Computed values

CaCu2O4 (I41/a), (211) surface / r2SCAN+U+rVV10 / work function: 5.72 eV
Mn2SnO6 (No. 162) / HSE06 / calculated least direct gap: 3.24 eV / calculated band gap with spin-orbit coupling: 3.08 eV
WNi9Pt2 (No. 12) / r2SCAN / density: 12.99 g/cm³ / energy above competing phases: 25 meV/atom / cohesive energy: 5.17 eV/atom / states at Fermi level: 0.92 per eV per atom
In6Al6SbAs11 (No. 17), interstitial H atom (H_i) / r2SCAN+rVV10, against HSE06's band edges / defect's donor level, below the conduction-band bottom: 0.68 eV / defect's acceptor level, above the valence-band top: 0.65 eV / defect's deepest level, from the nearer band edge: 0.65 eV / formation energy of interstitial H⁺ at the valence-band top: 1.21 eV
NaMg5Nb5O17(SO4) (P1) / r2SCANh / calculated band gap: 5.09 eV
La2ThSiTe3 (No. 19) / r2SCAN+rVV10 / volume: 30.1 Å³/atom
Mg2IrCu3 (R-3m) / r2SCAN / density: 8.26 g/cm³ / energy above competing phases: -18 meV/atom / cohesive energy: 3.92 eV/atom / states at Fermi level: 0.42 per eV per atom
Mn2FeRh3 (11-20) (No. 164) / r2SCAN / surface energy: 2.17 J/m2
NbSbO5 (No. 14) / r2SCAN / net magnetic moment: 0.00 μB/atom
Ra3Ge2Si2Se (No. 46) / r2SCAN+rVV10 / shear modulus: 22 GPa / Young's modulus: 54 GPa
Ca2WTeO8 (No. 13) / DD-RSH-CAM with spin-orbit coupling / calculated band gap: 6.15 eV
TiVMnFe (F-43m), no spin / r2SCAN / formation energy: -0.14 eV/atom
RuSbAs (110) (No. 31) / r2SCAN (remark: on (110), nearest to Ru) / barrier to splitting adsorbed H2 in r2SCAN: 0.12 eV / energy of H2's fragments side by side in r2SCAN: -0.53 eV / transition-state energy for splitting H2 in r2SCAN: -0.52 eV
HfNiSi (Pnma), (101) surface, slab: large / r2SCAN / adsorption energy of H by r2SCAN: -0.97 eV
Li2SrC3 (No. 139) / r2SCAN / net magnetic moment: 0.00 μB/atom
Ca5O4S (No. 166) / r2SCAN / bulk modulus: 100 GPa
Sr3Ta2O8 (11-3) (No. 15) / r2SCAN / surface energy: 0.66 J/m2
Bi2Mo3O12 (110) (No. 32) / r2SCAN / ionization energy: 7.65 eV
AgAsSe2 (No. 2) / PBEsol / density: 5.94 g/cm³ / energy above competing phases: 43 meV/atom
Ge7S3 (No. 147) / HSE06 / calculated band gap: 0.95 eV
LaRu2Si (I41/amd) / r2SCAN+rVV10 / net magnetic moment: 0.00 μB/atom
Zr3Ni4Sn3 (116) (No. 119), non-spin-polarized / r2SCAN / surface energy: 1.79 J/m2
KLa2Te3 (P-3m1) / r2SCAN / density: 5.18 g/cm³ / energy above competing phases: 9 meV/atom / cohesive energy: 4.37 eV/atom / states at Fermi level: 0.35 per eV per atom
CaCeNb2O8 (C2) / r2SCAN / volume: 12.6 Å³/atom